DFT results

BaLaNi$_{4}$Si$_{2}$ in P-6m2 by r²SCAN -> d$_{NN}$(Ni–Si) 2.36 angstrom, d$_{NN}$(La–Ni) 2.87 angstrom, d$_{NN}$(Ba–Ni) 3.19 angstrom
La2CuSn6 in Amm2 by r²SCAN -> d$_{NN}$(Cu–Sn) 2.51 angstrom, first-neighbor distance r(Sn–Sn) 2.85 angstrom, d$_{NN}$(La–Sn) 3.33 angstrom
Ca$_{2}$AuIn$_{3}$ in Pmm2 by r²SCAN -> d$_{NN}$(Au–In) 2.76 angstrom, first-neighbor distance r(In–In) 2.87 angstrom, d$_{NN}$(Ca–Au) 3.21 angstrom, d$_{NN}$(Ca–In) 3.22 angstrom
Mg2CoRuGe2 in Ibam by r²SCAN -> d$_{NN}$(Co–Ge) 2.39 angstrom, d$_{NN}$(Ru–Ge) 2.46 angstrom, d$_{NN}$(Mg–Co) 2.76 angstrom
Na$_{2}$PdS$_{8}$O$_{26}$ in P2$_{1}$/c by r²SCAN -> d$_{NN}$(S–O) 1.41 angstrom, d$_{NN}$(Pd–O) 2.01 angstrom, d$_{NN}$(Na–O) 2.38 angstrom
Mo$_{3}$IrB$_{3}$ in Cmcm by r²SCAN -> first-neighbor distance r(B–B) 1.83 angstrom, d$_{NN}$(Ir–B) 2.18 angstrom, d$_{NN}$(Mo–B) 2.30 angstrom
Rb$_{4}$InGe$_{3}$Br$_{12}$ in Im-3m by r2SCAN+rVV10 -> d$_{NN}$(Ge–Br) 2.71 angstrom, d$_{NN}$(In–Br) 2.78 angstrom, d$_{NN}$(Rb–Br) 3.88 angstrom
C$_{11}$H$_{15}$AgCl$_{2}$N$_{2}$O$_{6}$S in P2$_{1}$ by r2SCAN+rVV10 -> d$_{NN}$(C–Cl) 1.73 angstrom, d$_{NN}$(Ag–N) 2.18 angstrom
NiRh$_{4}$Ir$_{4}$ in I4/mmm by r²SCAN -> d$_{NN}$(Ni–Rh) 2.66 angstrom, d$_{NN}$(Rh–Ir) 2.67 angstrom
RbInI$_{4}$ in R3c by r2SCAN+rVV10 -> d$_{NN}$(In–I) 2.72 angstrom, d$_{NN}$(Rb–I) 3.63 angstrom
BaCeZn$_{2}$Si$_{2}$ in P-3m1 by r²SCAN -> d$_{NN}$(Zn–Si) 2.45 angstrom, d$_{NN}$(Ce–Zn) 3.19 angstrom, d$_{NN}$(Ba–Si) 3.55 angstrom
Sc$_{5}$Pt$_{6}$In in Immm by r²SCAN -> d$_{NN}$(Sc–Pt) 2.77 angstrom, d$_{NN}$(Pt–In) 2.92 angstrom